Within DFT-r2SCAN, an orthorhombic scandium tungstate(100) slab is found to have a valence band maximum below the vacuum level of 8.49 eV.